{"compound": "a-InGaZnO (In:Ga:Zn = 3:1:2)", "system": "In atom (with a share of the trapped electrons; neighbours O at 2.22, 2.30, 2.31 and 2.42 Å; nearest metal Ga at 2.57 Å; 2.07 Å from the defect) at an O vacancy holding one H (charge -1; as H on metal; the missing O was bonded to 2 In, 1 Ga and 1 Zn; nearest metals Ga at 1.9 Å, Zn at 1.9 Å, In at 2.1 Å, In at 2.3 Å and In at 3.7 Å)", "method": "r²SCAN", "remark": "not checked against measurements; a learned potential made the glass; metals trap two of the electrons, and in HSE06 such forms are almost never as stable as charge +1; without the cell's charged background, about 0.2 eV higher per unit of positive charge; with the core hole its sign may differ", "In 1s binding energy shift in the initial-state approximation, relative to the In mean in the pristine film [eV]": 0.62, "defect-induced initial-state shift in the In 1s binding energy of the same atom [eV]": -0.26}
{"compound": "amorphous In2O3 (a-In2O3)", "system": "In atom (bonded to 5 O; 2.34 Å from the defect) at an O vacancy (charge +2; the missing O was bonded to 4 In; nearest metals In at 2.2 Å, In at 2.3 Å, In at 2.3 Å, In at 2.7 Å and In at 3.6 Å)", "method": "r²SCAN", "remark": "not checked against measurements; a learned potential made the glass; includes a lasting rearrangement of the glass; without the cell's charged background, about 0.2 eV higher per unit of positive charge; with the core hole its sign may differ", "In 1s binding energy shift in the initial-state approximation, relative to the In mean in the pristine film [eV]": 0.29, "defect-induced initial-state shift in the In 1s binding energy of the same atom [eV]": 0.15}
{"compound": "InGaZnO4 in a low-density amorphous state at 4.75 g/cm³", "system": "In atom (bonded to 5 O; 3.91 Å from the defect) at an O vacancy holding one H (charge +1; as H on metal; the missing O was bonded to 2 In and 1 Ga; nearest metals Ga at 1.9 Å, In at 2.1 Å, In at 2.5 Å, Ga at 3.3 Å and In at 3.7 Å)", "method": "r²SCAN", "remark": "not checked against measurements; a learned potential made the glass; without the cell's charged background, about 0.2 eV higher per unit of positive charge; with the core hole its sign may differ", "In 1s binding energy shift in the initial-state approximation, relative to the In mean in the pristine film [eV]": 0.29, "defect-induced initial-state shift in the In 1s binding energy of the same atom [eV]": 0.25}
{"compound": "a-InGaZnO (In:Ga:Zn = 10:1:1)", "system": "In atom (bonded to 5 O; to 6 O without the defect; 1.91 Å from the defect) at an O vacancy holding one H (charge -1; as H on metal; the missing O was bonded to 4 In; nearest metals In at 1.7 Å, In at 1.9 Å, In at 2.2 Å, In at 3.1 Å and In at 3.7 Å)", "method": "r²SCAN", "remark": "not checked against measurements; a learned potential made the glass; it may ionize in a larger cell; metals trap two of the electrons, and in HSE06 such forms are almost never as stable as charge +1; without the cell's charged background, about 0.2 eV higher per unit of positive charge; with the core hole its sign may differ", "In 1s binding energy shift in the initial-state approximation, relative to the In mean in the pristine film [eV]": 0.19, "defect-induced initial-state shift in the In 1s binding energy of the same atom [eV]": 0.20}
{"compound": "indium gallium oxide (amorphous, 2 In per 1 Ga)", "system": "In atom (bonded to 6 O; 3.86 Å from the defect) at interstitial H (charge -1; as H on metal; nearest metals In at 1.9 Å, In at 1.9 Å, In at 2.8 Å, In at 3.0 Å and In at 3.3 Å)", "method": "r²SCAN", "remark": "not checked against measurements; a learned potential made the glass; usually not the lowest form at this charge; includes a lasting rearrangement of the glass; without the cell's charged background, about 0.2 eV higher per unit of positive charge; with the core hole its sign may differ", "In 1s binding energy shift in the initial-state approximation, relative to the In mean in the pristine film [eV]": -0.21, "defect-induced initial-state shift in the In 1s binding energy of the same atom [eV]": -0.01}
{"compound": "a-InGaZnO (In:Ga:Zn = 2:2:1)", "system": "In atom (bonded to 5 O; 3.08 Å from the defect) at interstitial H (charge -1; as H on metal; nearest metals In at 1.9 Å, In at 2.0 Å, Ga at 2.6 Å, Ga at 3.1 Å and In at 3.1 Å)", "method": "r²SCAN", "remark": "not checked against measurements; a learned potential made the glass; usually not the lowest form at this charge; without the cell's charged background, about 0.2 eV higher per unit of positive charge; with the core hole its sign may differ", "In 1s binding energy shift in the initial-state approximation, relative to the In mean in the pristine film [eV]": 0.14, "defect-induced initial-state shift in the In 1s binding energy of the same atom [eV]": -0.10}
{"compound": "amorphous In-Zn oxide (In:Zn = 1:1)", "system": "In atom (neighbours O at 2.06, 2.16, 2.27 and 2.36 Å; H at 1.83 and 2.04 Å; nearest metal Zn at 3.38 Å; 1.83 Å from the defect) at an O vacancy holding two H (charge 0; as two H on metals; the missing O was bonded to 4 In; nearest metals In at 2.1 Å, In at 2.1 Å, In at 2.3 Å, In at 2.5 Å and In at 3.5 Å)", "method": "r²SCAN", "remark": "not checked against measurements; a learned potential made the glass; includes a lasting rearrangement of the glass; with the core hole its sign may differ", "In 1s binding energy shift in the initial-state approximation, relative to the In mean in the pristine film [eV]": 0.23, "defect-induced initial-state shift in the In 1s binding energy of the same atom [eV]": 0.55}
{"compound": "a-InGaZnO (In:Ga:Zn = 2:1:1)", "system": "In atom (with a share of the trapped electrons; neighbours O at 2.07, 2.17 and 2.18 Å; nearest metal In at 2.97 Å; 4.15 Å from the defect) at interstitial H (charge -1; as a hydroxyl; nearest metals Zn at 2.4 Å, Zn at 2.5 Å, In at 2.6 Å, In at 2.8 Å and In at 3.0 Å)", "method": "r²SCAN", "remark": "not checked against measurements; a learned potential made the glass; metals trap two of the electrons, and in HSE06 such forms are almost never as stable as charge +1; without the cell's charged background, about 0.2 eV higher per unit of positive charge; with the core hole its sign may differ", "In 1s binding energy shift in the initial-state approximation, relative to the In mean in the pristine film [eV]": 0.23, "defect-induced initial-state shift in the In 1s binding energy of the same atom [eV]": -0.33}
{"compound": "amorphous In-Zn oxide (In:Zn = 1:2)", "system": "In atom (bonded to 6 O; 3.99 Å from the defect) at an O vacancy (charge 0; the missing O was bonded to 3 In and 1 Zn; nearest metals In at 1.2 Å, Zn at 2.1 Å, In at 2.3 Å, In at 3.1 Å and In at 3.2 Å)", "method": "r²SCAN", "remark": "not checked against measurements; a learned potential made the glass; the structure isn't a minimum in HSE06; with the core hole its sign may differ", "In 1s binding energy shift in the initial-state approximation, relative to the In mean in the pristine film [eV]": 0.17, "defect-induced initial-state shift in the In 1s binding energy of the same atom [eV]": 0.13}
{"compound": "indium gallium oxide (amorphous, 3 In per 1 Ga)", "system": "In atom (bonded to 5 O; to 6 O without the defect; 3.44 Å from the defect) at interstitial H (charge -1; as H on metal; nearest metals In at 1.9 Å, In at 2.0 Å, Ga at 3.0 Å, In at 3.1 Å and In at 3.4 Å)", "method": "r²SCAN", "remark": "not checked against measurements; a learned potential made the glass; usually not the lowest form at this charge; includes a lasting rearrangement of the glass; without the cell's charged background, about 0.2 eV higher per unit of positive charge; with the core hole its sign may differ", "In 1s binding energy shift in the initial-state approximation, relative to the In mean in the pristine film [eV]": 0.24, "defect-induced initial-state shift in the In 1s binding energy of the same atom [eV]": 0.18}
{"compound": "a-InGaZnO (In:Ga:Zn = 4:1:1)", "system": "In atom (bonded to 5 O; 2.48 Å from the defect) at interstitial H (charge -1; as H on metal; nearest metals In at 1.8 Å, In at 2.5 Å, In at 2.9 Å, Zn at 3.3 Å and Zn at 3.5 Å)", "method": "r²SCAN", "remark": "not checked against measurements; a learned potential made the glass; usually not the lowest form at this charge; includes a lasting rearrangement of the glass; without the cell's charged background, about 0.2 eV higher per unit of positive charge; with the core hole its sign may differ", "In 1s binding energy shift in the initial-state approximation, relative to the In mean in the pristine film [eV]": -0.01, "defect-induced initial-state shift in the In 1s binding energy of the same atom [eV]": -0.23}
{"compound": "indium zinc oxide (amorphous, 5 In per 1 Zn)", "system": "In atom (bonded to 5 O; to 6 O without the defect; 2.80 Å from the defect) at an O vacancy (charge +2; the missing O was bonded to 4 In and 1 Zn; nearest metals Zn at 2.2 Å, In at 2.5 Å, In at 2.6 Å, In at 2.7 Å and In at 2.8 Å)", "method": "r²SCAN", "remark": "not checked against measurements; a learned potential made the glass; without the cell's charged background, about 0.2 eV higher per unit of positive charge; with the core hole its sign may differ", "In 1s binding energy shift in the initial-state approximation, relative to the In mean in the pristine film [eV]": 0.48, "defect-induced initial-state shift in the In 1s binding energy of the same atom [eV]": 0.21}
{"compound": "amorphous In-Ga-Zn oxide (In:Ga:Zn = 2:3:1)", "system": "In atom (bonded to 5 O; 3.03 Å from the defect) at interstitial H (charge -1; as a hydroxyl; nearest metals Ga at 2.4 Å, In at 2.6 Å, Ga at 2.6 Å, In at 3.0 Å and Zn at 3.1 Å)", "method": "r²SCAN", "remark": "not checked against measurements; a learned potential made the glass; metals trap two of the electrons, and in HSE06 such forms are almost never as stable as charge +1; without the cell's charged background, about 0.2 eV higher per unit of positive charge; with the core hole its sign may differ", "In 1s binding energy shift in the initial-state approximation, relative to the In mean in the pristine film [eV]": -0.08, "defect-induced initial-state shift in the In 1s binding energy of the same atom [eV]": -0.34}
{"compound": "amorphous In-Ga-Zn oxide (In:Ga:Zn = 5:1:3)", "system": "In atom (bonded to 5 O; 3.14 Å from the defect) at an O vacancy holding two H (charge +2; as one H on metal and a hydroxyl; the missing O was bonded to 3 In and 1 Zn; nearest metals In at 2.1 Å, In at 2.1 Å, In at 2.6 Å, Zn at 2.7 Å and In at 3.6 Å)", "method": "r²SCAN", "remark": "not checked against measurements; a learned potential made the glass; includes a lasting rearrangement of the glass; without the cell's charged background, about 0.2 eV higher per unit of positive charge; with the core hole its sign may differ", "In 1s binding energy shift in the initial-state approximation, relative to the In mean in the pristine film [eV]": -0.25, "defect-induced initial-state shift in the In 1s binding energy of the same atom [eV]": -0.13}
{"compound": "amorphous In-Ga-Zn oxide (In:Ga:Zn = 4:2:3)", "system": "In atom (bonded to 5 O; to 6 O without the defect; 2.31 Å from the defect) at an O vacancy (charge +2; the missing O was bonded to 2 In and 2 Ga; nearest metals Ga at 2.3 Å, In at 2.3 Å, Ga at 2.6 Å, In at 2.6 Å and In at 3.4 Å)", "method": "r²SCAN", "remark": "not checked against measurements; a learned potential made the glass; without the cell's charged background, about 0.2 eV higher per unit of positive charge; with the core hole its sign may differ", "In 1s binding energy shift in the initial-state approximation, relative to the In mean in the pristine film [eV]": -0.01, "defect-induced initial-state shift in the In 1s binding energy of the same atom [eV]": 0.20}
{"compound": "amorphous In-Ga-Zn oxide (In:Ga:Zn = 1:2:1)", "system": "In atom (bonded to 5 O; 3.99 Å from the defect) at interstitial H (charge -1; as a hydroxyl; nearest metals Zn at 2.5 Å, Zn at 2.5 Å, Zn at 2.5 Å, Ga at 3.2 Å and Ga at 3.2 Å)", "method": "r²SCAN", "remark": "not checked against measurements; a learned potential made the glass; metals trap two of the electrons, and in HSE06 such forms are almost never as stable as charge +1; includes a lasting rearrangement of the glass; without the cell's charged background, about 0.2 eV higher per unit of positive charge; with the core hole its sign may differ", "In 1s binding energy shift in the initial-state approximation, relative to the In mean in the pristine film [eV]": 0.36, "defect-induced initial-state shift in the In 1s binding energy of the same atom [eV]": 0.26}
{"compound": "a-InGaZnO (In:Ga:Zn = 1:4:1)", "system": "In atom (bonded to 6 O; 3.75 Å from the defect) at interstitial H (charge -1; as a hydroxyl; nearest metals Ga at 2.4 Å, Zn at 2.5 Å, Zn at 2.5 Å, Ga at 2.8 Å and In at 3.0 Å)", "method": "r²SCAN", "remark": "not checked against measurements; a learned potential made the glass; it may ionize in a larger cell; metals trap two of the electrons, and in HSE06 such forms are almost never as stable as charge +1; without the cell's charged background, about 0.2 eV higher per unit of positive charge; with the core hole its sign may differ", "In 1s binding energy shift in the initial-state approximation, relative to the In mean in the pristine film [eV]": -0.14, "defect-induced initial-state shift in the In 1s binding energy of the same atom [eV]": -0.06}
{"compound": "a-InGaZnO (In:Ga:Zn = 3:1:1)", "system": "In atom (bonded to 5 O; to 6 O without the defect; 2.64 Å from the defect) at an O vacancy (charge +2; the missing O was bonded to 3 In; nearest metals In at 2.6 Å, In at 2.6 Å, In at 2.7 Å, In at 3.1 Å and In at 3.5 Å)", "method": "r²SCAN", "remark": "not checked against measurements; a learned potential made the glass; without the cell's charged background, about 0.2 eV higher per unit of positive charge; with the core hole its sign may differ", "In 1s binding energy shift in the initial-state approximation, relative to the In mean in the pristine film [eV]": 0.29, "defect-induced initial-state shift in the In 1s binding energy of the same atom [eV]": 0.28}
{"compound": "a-InGaZnO (In:Ga:Zn = 5:1:6)", "system": "In atom (neighbours O at 2.12, 2.13, 2.15, 2.16 and 2.20 Å; nearest metal Zn at 3.05 Å; 2.19 Å from the defect) at an O vacancy (charge +2; the missing O was bonded to 1 In, 1 Ga and 2 Zn; nearest metals In at 2.2 Å, Zn at 2.6 Å, Zn at 2.8 Å, Ga at 2.9 Å and Zn at 3.0 Å)", "method": "r²SCAN", "remark": "not checked against measurements; a learned potential made the glass; the structure isn't a minimum in HSE06; without the cell's charged background, about 0.2 eV higher per unit of positive charge; with the core hole its sign may differ", "In 1s binding energy shift in the initial-state approximation, relative to the In mean in the pristine film [eV]": 0.61, "defect-induced initial-state shift in the In 1s binding energy of the same atom [eV]": 0.69}
{"compound": "amorphous In-Zn oxide (In:Zn = 1:5)", "system": "In atom (bonded to 5 O; 3.60 Å from the defect) at interstitial H (charge +1; as a hydroxyl; nearest metals Zn at 2.4 Å, In at 2.8 Å, Zn at 2.8 Å, Zn at 2.8 Å and In at 2.9 Å)", "method": "r²SCAN", "remark": "not checked against measurements; a learned potential made the glass; includes a lasting rearrangement of the glass; without the cell's charged background, about 0.2 eV higher per unit of positive charge; with the core hole its sign may differ", "In 1s binding energy shift in the initial-state approximation, relative to the In mean in the pristine film [eV]": -0.09, "defect-induced initial-state shift in the In 1s binding energy of the same atom [eV]": 0.07}
{"compound": "amorphous In-Ga-Zn oxide (In:Ga:Zn = 2:1:2)", "system": "In atom (bonded to 5 O; 2.67 Å from the defect) at interstitial H (charge -1; as H on metal; nearest metals Zn at 1.5 Å, Zn at 1.9 Å, Zn at 2.3 Å, In at 2.7 Å and Zn at 3.3 Å)", "method": "r²SCAN", "remark": "not checked against measurements; a learned potential made the glass; usually not the lowest form at this charge; includes a lasting rearrangement of the glass; without the cell's charged background, about 0.2 eV higher per unit of positive charge; with the core hole its sign may differ", "In 1s binding energy shift in the initial-state approximation, relative to the In mean in the pristine film [eV]": -0.11, "defect-induced initial-state shift in the In 1s binding energy of the same atom [eV]": -0.46}
{"compound": "indium gallium oxide (amorphous, 1 In per 2 Ga)", "system": "In atom (neighbours O at 2.14, 2.14, 2.18, 2.34, 2.59 and 2.60 Å; H at 1.90 Å; nearest metal In at 3.09 Å; 1.9 Å from the defect) at an O vacancy holding one H (charge +1; as H on metal; the missing O was bonded to 4 In; nearest metals In at 2.1 Å, In at 2.2 Å, In at 2.3 Å, Ga at 3.3 Å and In at 3.6 Å)", "method": "r²SCAN", "remark": "not checked against measurements; a learned potential made the glass; without the cell's charged background, about 0.2 eV higher per unit of positive charge; with the core hole its sign may differ", "In 1s binding energy shift in the initial-state approximation, relative to the In mean in the pristine film [eV]": 0.82, "defect-induced initial-state shift in the In 1s binding energy of the same atom [eV]": 0.46}
{"compound": "a-InGaZnO (In:Ga:Zn = 3:2:1)", "system": "In atom (bonded to 4 O; to 5 O without the defect; 2.53 Å from the defect) at an O vacancy (charge +2; the missing O was bonded to 3 In and 1 Ga; nearest metals In at 2.1 Å, In at 2.5 Å, In at 2.5 Å, Ga at 2.8 Å and Ga at 3.7 Å)", "method": "r²SCAN", "remark": "not checked against measurements; a learned potential made the glass; without the cell's charged background, about 0.2 eV higher per unit of positive charge; with the core hole its sign may differ", "In 1s binding energy shift in the initial-state approximation, relative to the In mean in the pristine film [eV]": 0.44, "defect-induced initial-state shift in the In 1s binding energy of the same atom [eV]": 0.10}